Relaxed structures from a DFT study of Bi at the coincidence interface of Cu(111) with Si-terminated 3C-SiC(111)

They can include metastable forms and reference structures, such as a clean host or a free molecule. Learned potentials proposed many of the starting structures, and made any amorphous part.

A periodic cell (BiC36Cu90Si36), relaxed in r2SCAN with the first 31 atoms held:
163
Lattice="8.8487 2.1895 0 -6.3205 6.5684 0 0 0 24.6907" pbc="T T T"
Si -6.311 6.565 21.035
Si -2.102 2.193 21.056
Si 0.854 2.906 21.062
Si 3.801 3.646 21.059
Si -4.214 4.379 21.062
Si -1.255 5.106 21.078
Si 1.691 5.828 21.056
Si -3.354 7.295 21.056
Si -0.404 8.031 21.062
C 4.23 1.941 21.624
C 2.111 4.128 21.624
C 5.064 4.869 21.624
C 1.278 1.195 21.674
C 7.186 2.686 21.674
C -0.829 3.401 21.689
C -2.945 5.589 21.689
C 0.008 6.327 21.689
C 2.941 7.057 21.674
Cu 1.317 2.078 23.549
Cu -1.25 2.238 23.498
Cu 6.401 2.279 23.549
Cu -0.014 4.308 23.487
Cu -2.566 4.429 23.487
Cu -3.741 6.535 23.498
Cu 1.226 6.544 23.498
Cu -6.311 6.565 23.499
Cu -1.185 6.579 23.487
Cu 3.686 6.581 23.549
Cu 3.895 2.175 23.578
Cu 2.481 4.3 23.578
Cu 5.029 4.463 23.578
Cu -0.008 1.452 0.884
Cu 2.559 1.462 0.897
Cu 5.103 1.458 0.89
Cu -1.279 3.649 0.86
Cu 1.258 3.617 0.89
Cu 3.804 3.647 0.915
Cu 6.32 3.662 0.897
Cu 0.022 5.812 0.86
Cu 2.534 5.818 0.896
Cu -5.04 5.858 0.884
Cu -2.501 5.858 0.86
Cu 5.05 5.868 0.89
Cu 1.291 8.012 0.884
Cu 1.277 0.738 2.934
Cu -2.523 2.923 2.932
Cu 0.001 2.912 2.928
Cu 7.597 2.909 2.934
Cu -3.773 5.125 2.928
Cu -1.247 5.107 2.913
Cu 1.283 5.096 2.932
Cu -2.5 7.304 2.931
Cu 0.031 7.286 2.928
Cu 2.557 7.299 2.934
Cu 2.542 2.916 2.96
Cu 5.077 2.915 2.96
Cu 3.81 5.112 2.96
Cu -1.258 2.171 4.967
Cu 1.275 2.193 4.995
Cu 3.817 2.193 5.009
Cu 6.345 2.176 4.996
Cu -2.513 4.381 4.968
Cu 0.025 4.371 4.968
Cu 2.554 4.373 5.009
Cu 5.074 4.377 5.01
Cu -6.297 6.569 4.981
Cu -3.777 6.592 4.966
Cu -1.234 6.573 4.967
Cu 1.313 6.564 4.966
Cu 3.825 6.574 4.995
Cu 0.017 1.448 7.027
Cu -1.246 3.595 6.968
Cu -5.032 5.851 7.025
Cu -2.543 5.873 6.968
Cu 0.079 5.859 6.967
Cu 1.305 8.024 7.025
Cu 2.55 1.478 7.054
Cu 5.088 1.466 7.064
Cu 1.295 3.641 7.064
Cu 3.819 3.649 7.091
Cu 6.333 3.636 7.054
Cu 2.574 5.832 7.052
Cu 5.075 5.838 7.064
Cu 1.295 0.728 9.087
Cu 0.067 2.81 9.129
Cu 7.61 2.921 9.088
Cu -3.874 5.128 9.125
Cu 2.557 7.294 9.087
Cu 0.104 7.385 9.126
Cu -2.58 2.829 9.153
Cu 2.562 2.928 9.172
Cu 5.074 2.918 9.173
Bi -1.233 5.109 9.219
Cu 1.413 5.083 9.152
Cu 3.829 5.098 9.17
Cu -2.537 7.413 9.151
Cu -6.297 6.566 11.105
Cu -1.298 2.146 11.2
Cu 6.348 2.142 11.224
Cu 1.249 2.208 11.223
Cu 1.357 6.534 11.196
Cu -3.772 6.642 11.194
Cu 3.857 6.593 11.217
Cu 3.804 2.207 11.359
Cu 2.579 4.38 11.354
Cu 5.075 4.358 11.36
Cu 0.072 4.333 11.463
Cu -2.563 4.363 11.46
Cu -1.222 6.627 11.46
Si -6.313 6.565 13.438
Si 2.953 0.73 13.466
Si 0.839 2.942 13.48
Si 3.801 3.647 13.486
Si -4.177 4.373 13.478
Si 6.749 4.37 13.466
Si -1.256 5.105 13.496
Si 1.698 5.835 13.464
Si -0.431 8.001 13.48
C 1.263 1.223 14.106
C 4.215 1.942 14.136
C 7.167 2.66 14.106
C 2.117 4.138 14.137
C 5.069 4.857 14.136
C 2.97 7.054 14.105
C -0.845 3.397 14.152
C -2.941 5.603 14.151
C 0.018 6.315 14.151
Si 1.268 1.218 16.006
Si 4.218 1.943 16.029
Si 7.17 2.667 16.007
Si -0.838 3.4 16.034
Si 2.117 4.136 16.03
Si 5.067 4.859 16.029
Si -2.941 5.597 16.033
Si 0.012 6.32 16.033
Si 2.964 7.053 16.006
C -0.417 1.694 16.638
C 2.532 2.429 16.644
C 5.489 3.156 16.644
C 3.381 5.353 16.644
C -4.63 6.084 16.637
C 1.279 7.538 16.638
C -2.523 3.892 16.655
C 0.429 4.616 16.656
C -1.674 6.81 16.655
Si -0.414 1.698 18.528
Si 2.536 2.428 18.538
Si 5.488 3.16 18.538
Si -2.522 3.892 18.547
Si 0.429 4.615 18.547
Si 3.378 5.35 18.537
Si -4.628 6.08 18.528
Si -1.673 6.81 18.546
Si 1.275 7.538 18.528
C 3.801 3.646 19.148
C -6.312 6.565 19.149
C -2.093 2.188 19.157
C 0.848 2.907 19.159
C -4.211 4.383 19.159
C -1.255 5.106 19.176
C 1.69 5.839 19.157
C -3.363 7.289 19.156
C -0.404 8.026 19.159

A periodic cell (BiC36Cu90Si36), relaxed in r2SCAN with the first 31 atoms held:
163
Lattice="8.8487 2.1895 0 -6.3205 6.5684 0 0 0 24.6907" pbc="T T T"
Si -6.311 6.565 21.035
Si -2.102 2.193 21.056
Si 0.854 2.906 21.062
Si 3.801 3.646 21.059
Si -4.214 4.379 21.062
Si -1.255 5.106 21.078
Si 1.691 5.828 21.056
Si -3.354 7.295 21.056
Si -0.404 8.031 21.062
C 4.23 1.941 21.624
C 2.111 4.128 21.624
C 5.064 4.869 21.624
C 1.278 1.195 21.674
C 7.186 2.686 21.674
C -0.829 3.401 21.689
C -2.945 5.589 21.689
C 0.008 6.327 21.689
C 2.941 7.057 21.674
Cu 1.317 2.078 23.549
Cu -1.25 2.238 23.498
Cu 6.401 2.279 23.549
Cu -0.014 4.308 23.487
Cu -2.566 4.429 23.487
Cu -3.741 6.535 23.498
Cu 1.226 6.544 23.498
Cu -6.311 6.565 23.499
Cu -1.185 6.579 23.487
Cu 3.686 6.581 23.549
Cu 3.895 2.175 23.578
Cu 2.481 4.3 23.578
Cu 5.029 4.463 23.578
Cu -0.005 1.433 0.883
Cu 2.563 1.439 0.895
Cu 5.104 1.44 0.898
Cu -1.274 3.636 0.862
Cu 1.262 3.599 0.885
Cu 3.81 3.629 0.908
Cu 6.322 3.647 0.897
Cu -5.039 5.837 0.883
Cu -2.498 5.841 0.865
Cu 0.025 5.797 0.863
Cu 2.536 5.799 0.892
Cu 5.056 5.852 0.89
Cu 1.289 7.994 0.886
Cu 1.285 0.695 2.932
Cu -2.513 2.898 2.933
Cu 0.011 2.879 2.922
Cu 2.555 2.878 2.943
Cu 7.601 2.878 2.933
Cu -3.771 5.094 2.932
Cu -1.24 5.08 2.922
Cu 1.288 5.06 2.927
Cu 3.822 5.079 2.946
Cu -2.496 7.267 2.948
Cu 0.031 7.253 2.945
Cu 2.551 7.254 2.93
Cu 5.086 2.885 2.962
Cu -1.245 2.138 4.965
Cu 1.299 2.131 4.966
Cu 3.834 2.143 5.013
Cu 6.356 2.133 5.006
Cu 0.028 4.327 4.966
Cu 2.582 4.325 4.972
Cu 5.094 4.337 5.004
Cu -2.513 4.353 4.973
Cu -3.759 6.532 4.998
Cu -1.23 6.521 5.011
Cu 1.296 6.493 4.985
Cu 3.825 6.52 4.986
Cu 2.555 8.682 4.958
Cu 0.031 1.328 6.946
Cu -1.285 3.612 6.968
Cu 1.355 3.598 6.963
Cu -5.01 5.766 7.027
Cu 2.579 5.763 7.035
Cu 1.306 7.926 7.026
Cu 2.588 1.403 7.065
Cu 5.109 1.4 7.085
Cu 3.85 3.586 7.083
Cu 6.351 3.583 7.053
Cu -2.494 5.795 7.074
Cu 0.036 5.76 7.057
Cu 5.081 5.785 7.057
Cu 1.387 0.553 9.103
Cu 7.556 2.713 9.091
Cu -3.734 5.026 9.127
Cu 3.816 5.029 9.148
Cu 1.376 5.088 9.128
Cu 0.057 7.176 9.125
Cu 2.603 7.21 9.087
Cu -2.623 2.835 9.159
Bi 0.037 2.815 9.176
Cu 2.699 2.828 9.206
Cu 5.113 2.83 9.174
Cu -1.274 5.11 9.174
Cu -2.447 7.24 9.169
Cu 2.571 8.655 11.132
Cu 6.347 1.994 11.205
Cu 1.392 6.44 11.179
Cu -3.718 6.502 11.207
Cu 3.915 6.496 11.188
Cu -1.354 1.993 11.294
Cu -2.468 4.288 11.293
Cu 5.067 4.254 11.331
Cu -1.179 6.438 11.283
Cu 1.347 2.054 11.412
Cu 3.856 2.065 11.41
Cu 2.602 4.289 11.357
Cu 0.065 4.307 11.455
Si -0.008 0.024 13.459
Si 2.932 0.752 13.468
Si -2.104 2.194 13.495
Si 0.837 2.968 13.513
Si 3.799 3.665 13.487
Si -4.196 4.393 13.451
Si -1.258 5.116 13.465
Si 1.695 5.853 13.463
Si -0.431 8.018 13.468
C 1.253 1.24 14.131
C 4.209 1.954 14.125
C 7.154 2.674 14.129
C 2.12 4.161 14.149
C 5.062 4.882 14.132
C -2.945 5.615 14.117
C 0.006 6.328 14.134
C 2.961 7.074 14.107
C -0.853 3.42 14.159
Si 1.263 1.23 16.021
Si 4.214 1.954 16.025
Si 7.164 2.677 16.017
Si -0.842 3.416 16.038
Si 2.117 4.151 16.036
Si 5.061 4.875 16.027
Si -2.945 5.608 16.016
Si 0.007 6.33 16.023
Si 2.958 7.066 16.005
C -0.422 1.708 16.644
C 2.531 2.441 16.647
C 5.481 3.169 16.644
C 3.379 5.368 16.648
C -4.63 6.093 16.636
C -1.679 6.819 16.646
C 1.273 7.546 16.639
C -2.527 3.906 16.653
C 0.427 4.629 16.656
Si -0.417 1.705 18.531
Si 2.535 2.435 18.54
Si 5.484 3.167 18.538
Si -2.525 3.9 18.546
Si 0.427 4.623 18.547
Si 3.377 5.358 18.54
Si -4.628 6.086 18.527
Si -1.676 6.816 18.542
Si 1.272 7.543 18.528
C 0.007 0.002 19.148
C 5.914 1.464 19.157
C -2.096 2.195 19.156
C 0.846 2.914 19.16
C 3.799 3.653 19.15
C -4.212 4.389 19.161
C -1.257 5.112 19.175
C 1.688 5.845 19.159
C -3.365 7.295 19.156

A periodic cell (BiC36Cu90Si36), relaxed in r2SCAN with the first 31 atoms held:
163
Lattice="8.8487 2.1895 0 -6.3205 6.5684 0 0 0 24.6907" pbc="T T T"
Si -6.311 6.565 21.035
Si -2.102 2.193 21.056
Si 0.854 2.906 21.062
Si 3.801 3.646 21.059
Si -4.214 4.379 21.062
Si -1.255 5.106 21.078
Si 1.691 5.828 21.056
Si -3.354 7.295 21.056
Si -0.404 8.031 21.062
C 4.23 1.941 21.624
C 2.111 4.128 21.624
C 5.064 4.869 21.624
C 1.278 1.195 21.674
C 7.186 2.686 21.674
C -0.829 3.401 21.689
C -2.945 5.589 21.689
C 0.008 6.327 21.689
C 2.941 7.057 21.674
Cu 1.317 2.078 23.549
Cu -1.25 2.238 23.498
Cu 6.401 2.279 23.549
Cu -0.014 4.308 23.487
Cu -2.566 4.429 23.487
Cu -3.741 6.535 23.498
Cu 1.226 6.544 23.498
Cu -6.311 6.565 23.499
Cu -1.185 6.579 23.487
Cu 3.686 6.581 23.549
Cu 3.895 2.175 23.578
Cu 2.481 4.3 23.578
Cu 5.029 4.463 23.578
Cu -0.055 1.491 0.882
Cu 2.515 1.499 0.898
Cu 5.058 1.494 0.897
Cu -1.323 3.689 0.857
Cu 1.214 3.657 0.887
Cu 3.761 3.685 0.912
Cu 6.274 3.7 0.896
Cu -5.087 5.896 0.882
Cu -2.546 5.894 0.86
Cu -0.024 5.853 0.862
Cu 2.487 5.86 0.894
Cu 5.006 5.905 0.885
Cu 1.243 8.051 0.89
Cu 1.184 0.809 2.931
Cu -2.61 3.002 2.929
Cu -0.087 2.99 2.923
Cu 7.507 2.989 2.939
Cu -3.866 5.198 2.924
Cu -1.336 5.185 2.915
Cu 1.195 5.172 2.93
Cu -2.592 7.375 2.936
Cu -0.058 7.363 2.939
Cu 2.463 7.372 2.938
Cu 2.458 2.989 2.952
Cu 4.991 2.991 2.961
Cu 3.722 5.187 2.952
Cu -1.388 2.299 4.971
Cu 1.142 2.299 4.974
Cu 3.688 2.3 5.004
Cu 6.214 2.289 5.004
Cu 8.729 2.293 4.982
Cu -2.648 4.5 4.965
Cu -0.114 4.486 4.964
Cu 2.423 4.48 4.992
Cu 4.947 4.492 5
Cu -3.913 6.691 4.968
Cu -1.371 6.682 4.979
Cu 1.164 6.663 4.983
Cu 3.685 6.682 4.989
Cu -0.163 1.59 7.004
Cu 2.374 1.626 7.028
Cu -1.432 3.8 6.997
Cu 1.113 3.788 7.02
Cu 6.174 3.79 7.046
Cu -5.214 5.997 7.027
Cu -2.703 6.016 6.999
Cu -0.151 5.978 7.017
Cu 2.403 5.974 7.039
Cu 4.908 5.998 7.046
Cu 1.12 8.142 7.041
Cu 4.918 1.609 7.069
Cu 3.658 3.8 7.075
Cu -0.218 3.035 8.998
Cu -1.543 5.335 8.992
Cu 1.128 5.301 9.03
Cu 1.085 0.931 9.072
Cu 3.594 0.964 9.091
Cu 7.402 3.046 9.07
Cu -2.74 3.088 9.081
Cu 2.343 3.126 9.114
Cu -4.009 5.329 9.082
Cu -0.174 7.459 9.12
Cu 2.366 7.466 9.101
Cu 4.89 3.101 9.155
Cu 3.637 5.299 9.158
Cu -0.152 0.216 11.124
Cu -1.589 2.248 11.122
Cu 6.109 2.35 11.214
Cu 1.033 2.382 11.173
Cu 3.509 2.491 11.246
Cu -2.962 4.544 11.159
Bi -0.333 4.616 11.185
Cu -3.979 6.84 11.174
Cu 1.124 6.867 11.245
Cu -1.572 6.968 11.207
Cu 2.386 4.692 11.289
Cu 3.563 6.837 11.3
Cu 4.828 4.539 11.352
Si -4.135 4.332 13.449
Si 6.791 4.31 13.443
Si -6.25 6.526 13.446
Si -3.299 7.259 13.432
Si -0.37 7.98 13.437
Si 0.913 2.843 13.507
Si 3.835 3.606 13.456
Si 1.775 5.83 13.48
Si -1.192 5.057 13.693
C 1.337 1.154 14.137
C 4.269 1.907 14.119
C 7.225 2.619 14.112
C 2.152 4.103 14.119
C 5.111 4.819 14.114
C -2.892 5.558 14.137
C 3.034 7.026 14.132
C -0.787 3.329 14.156
C 0.077 6.296 14.151
Si 1.314 1.179 16.021
Si 4.257 1.919 16.013
Si 7.209 2.639 16.005
Si -0.8 3.355 16.045
Si 2.147 4.109 16.021
Si 5.098 4.83 16.013
Si -2.907 5.566 16.04
Si 0.056 6.302 16.044
Si 3.006 7.026 16.02
C -0.376 1.659 16.646
C 2.57 2.405 16.64
C 5.524 3.131 16.636
C -2.49 3.86 16.65
C 3.413 5.323 16.64
C -1.64 6.785 16.648
C 1.318 7.515 16.645
C 0.459 4.59 16.652
C -4.589 6.052 16.652
Si -0.392 1.68 18.534
Si 2.558 2.414 18.535
Si 5.508 3.145 18.533
Si -2.503 3.873 18.546
Si 0.449 4.599 18.547
Si 3.398 5.332 18.536
Si -4.604 6.062 18.538
Si -1.653 6.795 18.545
Si 1.296 7.523 18.533
C 3.82 3.632 19.147
C -2.075 2.172 19.155
C 0.867 2.894 19.158
C -4.193 4.365 19.16
C -1.239 5.092 19.172
C 1.708 5.824 19.155
C -6.292 6.55 19.152
C -3.344 7.277 19.156
C -0.386 8.013 19.157

A slab (BiC36Cu91Si36, net moment 3.6 μB), relaxed in r2SCAN with the first 31 atoms held:
164
Lattice="8.8487 2.1895 0 -6.3205 6.5684 0 0 0 35.41" pbc="T T F"
Si -2.102 2.193 14.074
Si 0.854 2.906 14.081
Si 3.801 3.646 14.077
Si -4.214 4.379 14.081
Si -1.255 5.105 14.096
Si 1.691 5.828 14.074
Si -6.311 6.565 14.053
Si -3.354 7.295 14.074
Si -0.404 8.031 14.081
C 4.23 1.941 14.643
C 2.111 4.127 14.643
C 5.064 4.869 14.643
C 1.278 1.195 14.693
C 7.186 2.686 14.693
C -0.829 3.401 14.708
C -2.944 5.589 14.708
C 0.008 6.327 14.708
C 2.941 7.057 14.693
Cu -1.25 2.238 16.516
Cu -0.014 4.308 16.505
Cu -2.566 4.429 16.505
Cu -3.741 6.535 16.516
Cu 1.226 6.544 16.516
Cu -6.311 6.565 16.517
Cu -1.185 6.579 16.505
Cu 1.317 2.078 16.568
Cu 3.895 2.175 16.596
Cu 6.401 2.278 16.568
Cu 2.481 4.3 16.596
Cu 5.029 4.463 16.596
Cu 3.686 6.581 16.568
Bi -0.414 1.707 4.256
Si -0.012 0.08 6.459
Si -2.018 2.166 6.463
Si 0.789 2.861 6.463
Si 3.804 3.633 6.462
Si -4.197 4.383 6.466
Si 1.684 5.837 6.464
Si 2.937 0.736 6.563
Si 5.922 1.474 6.563
Si -1.25 5.082 6.557
C 2.094 4.111 7.031
C 5.094 4.854 7.031
C 2.951 7.083 7.026
C 4.223 1.943 7.122
C -2.942 5.593 7.108
C 0.01 6.322 7.108
C 1.275 1.214 7.192
C 7.169 2.672 7.192
C -0.836 3.407 7.198
Si 4.222 1.947 9.034
Si 2.106 4.123 8.979
Si 5.077 4.859 8.98
Si -2.943 5.589 9.029
Si 0.014 6.319 9.029
Si 2.955 7.064 8.974
Si 1.276 1.213 9.053
Si 7.17 2.672 9.053
Si -0.836 3.406 9.058
C 2.538 2.436 9.649
C 5.483 3.166 9.649
C 3.379 5.35 9.581
C -4.629 6.071 9.642
C -1.675 6.806 9.645
C 1.28 7.533 9.642
C -0.413 1.699 9.671
C -2.529 3.888 9.652
C 0.438 4.62 9.651
Si 2.539 2.434 11.549
Si 5.484 3.166 11.549
Si 3.378 5.349 11.52
Si -4.628 6.072 11.54
Si 1.277 7.534 11.54
Si -0.412 1.7 11.554
Si -2.527 3.889 11.554
Si 0.435 4.617 11.554
Si -1.673 6.808 11.553
C -2.094 2.189 12.17
C 0.851 2.911 12.173
C 3.8 3.652 12.155
C -1.255 5.104 12.179
C 1.695 5.837 12.162
C -6.311 6.563 12.161
C 4.635 6.566 12.164
C -3.364 7.289 12.161
C -0.404 8.027 12.164
Cu -0.008 1.45 18.612
Cu 2.555 1.457 18.62
Cu 5.098 1.454 18.613
Cu -1.278 3.649 18.587
Cu 1.257 3.617 18.613
Cu 3.802 3.644 18.629
Cu 6.32 3.659 18.621
Cu 0.018 5.813 18.587
Cu 2.531 5.817 18.621
Cu -5.043 5.852 18.612
Cu -2.505 5.853 18.586
Cu 5.051 5.863 18.614
Cu 1.288 8.011 18.612
Cu 1.27 0.724 20.68
Cu -2.525 2.917 20.675
Cu -0.003 2.907 20.672
Cu 2.533 2.909 20.686
Cu 5.068 2.908 20.688
Cu 7.592 2.908 20.681
Cu -3.783 5.112 20.673
Cu -1.257 5.101 20.66
Cu 1.269 5.093 20.674
Cu 3.801 5.103 20.688
Cu -2.513 7.291 20.674
Cu 0.017 7.282 20.672
Cu 2.54 7.289 20.681
Cu -1.264 2.177 22.739
Cu 1.263 2.177 22.741
Cu 3.797 2.176 22.74
Cu 6.327 2.173 22.741
Cu -2.524 4.37 22.735
Cu 0 4.365 22.735
Cu 2.53 4.367 22.74
Cu 5.061 4.367 22.74
Cu -3.786 6.558 22.739
Cu -1.257 6.554 22.735
Cu 1.269 6.552 22.739
Cu 3.799 6.559 22.741
Cu 2.533 8.744 22.744
Cu -0.002 1.448 24.804
Cu 2.528 1.448 24.804
Cu 5.057 1.447 24.805
Cu -1.265 3.637 24.803
Cu 1.264 3.637 24.804
Cu 3.792 3.637 24.803
Cu 6.32 3.636 24.804
Cu -5.054 5.828 24.805
Cu -2.526 5.827 24.803
Cu 0.001 5.825 24.805
Cu 2.529 5.827 24.805
Cu 5.057 5.827 24.804
Cu 1.265 8.014 24.806
Cu 1.259 0.713 26.86
Cu -2.532 2.9 26.861
Cu -0.005 2.901 26.86
Cu 2.525 2.9 26.861
Cu 5.052 2.9 26.862
Cu 7.58 2.899 26.861
Cu -3.794 5.09 26.861
Cu -1.267 5.089 26.861
Cu 1.262 5.089 26.862
Cu 3.79 5.09 26.862
Cu -2.532 7.279 26.861
Cu -0.004 7.277 26.862
Cu 2.527 7.28 26.861
Cu -1.268 2.168 28.902
Cu 1.26 2.17 28.902
Cu 3.788 2.168 28.904
Cu 6.316 2.168 28.904
Cu -2.531 4.358 28.903
Cu -0.002 4.359 28.904
Cu 2.526 4.359 28.904
Cu 5.053 4.357 28.904
Cu -3.796 6.548 28.902
Cu -1.268 6.547 28.904
Cu 1.262 6.548 28.904
Cu 3.79 6.547 28.903
Cu 2.524 8.737 28.902

A slab (BiC36Cu91Si36, net moment 5.5 μB), relaxed in r2SCAN with the first 31 atoms held:
164
Lattice="8.8487 2.1895 0 -6.3205 6.5684 0 0 0 35.41" pbc="T T F"
Si -2.102 2.193 14.074
Si 0.854 2.906 14.081
Si 3.801 3.646 14.077
Si -4.214 4.379 14.081
Si -1.255 5.105 14.096
Si 1.691 5.828 14.074
Si -6.311 6.565 14.053
Si -3.354 7.295 14.074
Si -0.404 8.031 14.081
C 4.23 1.941 14.643
C 2.111 4.127 14.643
C 5.064 4.869 14.643
C 1.278 1.195 14.693
C 7.186 2.686 14.693
C -0.829 3.401 14.708
C -2.944 5.589 14.708
C 0.008 6.327 14.708
C 2.941 7.057 14.693
Cu -1.25 2.238 16.516
Cu -0.014 4.308 16.505
Cu -2.566 4.429 16.505
Cu -3.741 6.535 16.516
Cu 1.226 6.544 16.516
Cu -6.311 6.565 16.517
Cu -1.185 6.579 16.505
Cu 1.317 2.078 16.568
Cu 3.895 2.175 16.596
Cu 6.401 2.278 16.568
Cu 2.481 4.3 16.596
Cu 5.029 4.463 16.596
Cu 3.686 6.581 16.568
Bi 2.117 4.132 4.272
Si -2.099 2.187 6.499
Si 0.926 2.989 6.497
Si 3.7 3.675 6.5
Si -4.205 4.374 6.488
Si -1.254 5.105 6.486
Si 1.719 5.733 6.497
Si -6.312 6.565 6.498
Si -3.361 7.296 6.488
Si -0.413 8.024 6.499
C 1.273 1.232 7.074
C 4.213 1.96 7.08
C 7.171 2.672 7.099
C -0.815 3.402 7.078
C 5.048 4.853 7.08
C -2.94 5.592 7.095
C 0.026 6.311 7.079
C 2.948 7.035 7.074
C 2.114 4.132 7.346
Si 1.276 1.221 9.003
Si 4.217 1.948 9.009
Si 7.172 2.673 9.012
Si -0.827 3.406 9.007
Si 5.057 4.862 9.009
Si -2.94 5.592 9.007
Si 0.014 6.314 9.007
Si 2.957 7.043 9.003
Si 2.115 4.131 9.14
C -0.411 1.7 9.626
C 5.487 3.16 9.631
C -2.519 3.888 9.625
C -4.629 6.079 9.616
C -1.673 6.809 9.625
C 1.274 7.537 9.626
C 2.541 2.409 9.679
C 0.411 4.623 9.684
C 3.392 5.363 9.679
Si -0.411 1.701 11.532
Si 5.486 3.161 11.541
Si -2.521 3.892 11.543
Si -4.625 6.078 11.529
Si -1.673 6.808 11.543
Si 1.272 7.536 11.532
Si 2.541 2.416 11.563
Si 0.417 4.619 11.568
Si 3.387 5.357 11.563
C -6.311 6.565 12.15
C -2.092 2.188 12.158
C 0.849 2.908 12.171
C 3.802 3.645 12.162
C -4.204 4.386 12.171
C -1.263 5.108 12.186
C 1.689 5.84 12.168
C -3.361 7.281 12.168
C -0.406 8.026 12.161
Cu -0.008 1.45 18.612
Cu 2.555 1.457 18.62
Cu 5.098 1.454 18.613
Cu -1.278 3.649 18.587
Cu 1.257 3.617 18.613
Cu 3.802 3.644 18.629
Cu 6.32 3.659 18.621
Cu 0.019 5.813 18.587
Cu 2.531 5.817 18.621
Cu -5.043 5.852 18.612
Cu -2.505 5.853 18.586
Cu 5.051 5.862 18.614
Cu 1.288 8.011 18.612
Cu 1.27 0.724 20.68
Cu -2.524 2.917 20.675
Cu -0.003 2.907 20.672
Cu 2.533 2.909 20.686
Cu 5.068 2.909 20.688
Cu 7.592 2.908 20.681
Cu -3.783 5.112 20.673
Cu -1.257 5.101 20.66
Cu 1.268 5.093 20.674
Cu 3.801 5.103 20.688
Cu -2.513 7.291 20.674
Cu 0.017 7.282 20.672
Cu 2.539 7.289 20.681
Cu -1.264 2.177 22.739
Cu 1.263 2.177 22.741
Cu 3.797 2.176 22.74
Cu 6.327 2.173 22.741
Cu -2.524 4.37 22.735
Cu 0 4.365 22.735
Cu 2.53 4.367 22.74
Cu 5.061 4.367 22.74
Cu -3.786 6.558 22.739
Cu -1.257 6.555 22.735
Cu 1.269 6.552 22.739
Cu 3.799 6.559 22.741
Cu 2.533 8.744 22.744
Cu -0.002 1.448 24.804
Cu 2.528 1.449 24.803
Cu 5.057 1.447 24.805
Cu -1.265 3.637 24.802
Cu 1.264 3.638 24.804
Cu 3.792 3.637 24.803
Cu 6.32 3.636 24.804
Cu -5.054 5.828 24.805
Cu -2.526 5.828 24.803
Cu 0.001 5.826 24.804
Cu 2.529 5.827 24.805
Cu 5.057 5.827 24.803
Cu 1.265 8.014 24.806
Cu 1.259 0.713 26.86
Cu -2.532 2.9 26.861
Cu -0.005 2.901 26.86
Cu 2.525 2.9 26.861
Cu 5.052 2.9 26.861
Cu 7.58 2.899 26.861
Cu -3.794 5.09 26.86
Cu -1.267 5.089 26.861
Cu 1.262 5.09 26.862
Cu 3.79 5.09 26.861
Cu -2.532 7.279 26.861
Cu -0.004 7.278 26.862
Cu 2.527 7.28 26.861
Cu -1.268 2.169 28.902
Cu 1.26 2.17 28.902
Cu 3.788 2.169 28.903
Cu 6.316 2.168 28.903
Cu -2.531 4.358 28.903
Cu -0.003 4.359 28.903
Cu 2.526 4.359 28.904
Cu 5.053 4.358 28.904
Cu -3.797 6.548 28.901
Cu -1.268 6.548 28.904
Cu 1.262 6.548 28.904
Cu 3.79 6.548 28.903
Cu 2.524 8.738 28.902
